Simulation summary

According to r²SCAN, Bi_Ge (next to 1 C) in triclinic C5 Ge2 Si3 (P1) (1 of 8 replaced) has a density of states within about 0.4 eV of the Fermi energy of 0.140 states/eV per atom.

According to HISS, the (100) surface of tetragonal Ac1 O1 P1 Zn1 (P4/nmm) (10.2 Å thin film) has a calculated minimum direct band gap of 2.084 eV.

According to r²SCAN, V_Ge^{×} (site 4 of 7) in rhombohedral Ge7 Si2 Sn5 (R3m) (vs. pure elements, 42 atoms/cell) has an energy of formation of 1.30 eV.

At the LDA level, V_Ge^{×} (site 3 of 6) in rhombohedral Ge3 Si1 (R3m) (72 atoms per supercell) shows a calculated electronic gap between occupied and empty levels of 0.000 eV.

At the HSE03 level, cubic Ir1 Nb6 Sn1 (Pm-3) shows a density of states within about 0.4 eV of the Fermi energy of 0.862 states/eV per atom.

At the r²SCAN level, Bi_Sn in tetragonal Au8 Sn1 (I4/mmm) (1 of 8 replaced) shows a density of states within about 0.4 eV of the Fermi energy of 0.302 states/eV per atom.

At the GGA-PBEsol level, monoclinic Ag1 Fe2 S3 (P2_1/c) (remark: doubtful) shows a total magnetic moment per atom of 0.02 μ_B/atom.

At the LDA level, S_N in cubic N1 Zr4 (Pm-3m) (1 of 8 replaced) shows a density of states within about 0.4 eV of the Fermi energy of 0.864 states/eV per atom.

At the r²SCAN level, Pb substituting for Si (site 1 of 4) in Si2CGe (Pmc21) (1 in 16) shows a cell parameter a of 3.441 Å, a cell parameter along the b axis of 6.190 Å, a lattice constant c of 11.61 Å, an average nearest-neighbor distance at the 2-coordinate dopant site of 2.361 Å and a volumetric strain based on volume per atom of 2.865 %.

According to LDA, a neutral Pd-on-Ti antisite in Sr2TiPd3As4 (P-4m2) (40-atom cell) has a density of states within about 0.4 eV of the Fermi energy of 0.426 states/eV per atom.

According to r²SCAN, the (100) surface of tetragonal Co1 Mn1 Zn2 (I4/mmm) (3.6 Å thin film) has a surface energy γ of 1.59 J m⁻².

According to GGA-PBEsol, Mg_Si in hexagonal C2 Si1 Ti3 (P6_3/mmc) (1 of 8 replaced) has a substitution energy E_sub of 1.65 eV.

At the HSEsol level, tetragonal Cu1 Na1 S4 Sn1 Zn1 (I-4) shows a CBM effective mass of 0.22 m0.

According to HLE16, Br_O (next to 2 Al and 1 V) in orthorhombic Al1 O4 V1 (Pnc2) (1 of 16 replaced) (remark: doubtful) has a calculated width of the largest electronic gap close to EF of 0.519 eV.

At the r²SCAN+rVV10 level, Sn substituting for In (site 2 of 2) in Sc12ZnIn3 (P4/mmm) (1 in 6) shows a density of states within about 0.4 eV of the Fermi energy of 1.384 states/eV per atom.

At the HSE level, Si_Ge (site 2 of 2) in tetragonal Fe15 Ga1 Ge4 (P4/mmm) (with 25% silicon) shows a density of states within about 0.4 eV of the Fermi energy of 0.337 states/eV per atom, a spin polarisation in the vicinity of the Fermi level of -24.84 %, a net spin magnetization integrated over the cell of 42.52 Bohr magnetons and a maximum local spin moment of 3.050 Bohr magnetons.

At the GGA-PBEsol level, Ca_Ba (site 2 of 2) in trigonal Ba3 Nb2 O9 Sc1 (P-3m1) (1 of 6 replaced) shows a cell parameter a of 5.749 Å, a lattice constant c of 7.047 Å, an average nearest-neighbor distance at the 12-coordinate dopant site of 2.864 Å and a volumetric strain based on volume per atom of -1.564 %.

At the HSEsol level, the (10-10) surface of MgScS2 (R-3m) (10.4 Å film) shows a density of states within about 0.2 eV of the Fermi energy of 0.197 states/eV per atom.

According to HSE, a (010) film of Mg2ZnSi (about 8 Å thick (on the ordered crystal's own axes), with Al for the outermost Mg) has a density of states within about 0.2 eV of the Fermi energy of 0.339 states/eV per atom.

According to HSE, V_As^{×} (site 2 of 4) in monoclinic As4 Ga6 N1 Sb1 (Cm) (36 atoms per supercell) has a density of states within about 0.4 eV of the Fermi energy of 0.085 states/eV per atom.

According to CAM-B3LYP, V_O^{×} in cubic At1 Na1 O6 Ra2 (Fm-3m) (30 atoms per supercell) has a calculated electronic gap between occupied and empty levels of 3.914 eV.

At the r²SCAN level, YLu2Ni3In3 (Amm2) shows a ρ_calc of 9.130 g/cc, a mean NN distance of 2.749 Å, a cell parameter a of 3.703 Å, a cell parameter along the b axis of 12.79 Å, a lattice constant c of 7.367 Å and a mean interatomic distance between yttrium and its 11 nearest neighbouring atoms of 3.080 Å.

At the LDA level, As_S (site 3 of 3) in rhombohedral S7 Se1 Sn3 Ti1 (R3m) (1 of 14 replaced) shows a substitution energy E_sub of 1.43 eV.

According to r²SCAN, trigonal Ga1 Hf1 N1 V1 (P-3m1) has a cell parameter a of 3.100 Å and a lattice constant c of 13.04 Å.